Simulation summary

| formula | space group | case | functional | energy of formation [eV] |
|---|---|---|---|---|
| HgMoO₄ | C2/c | neutral Mo_Hg defect, 24-atom supercell, referenced to the pure elements | PBEsol | -0.28 |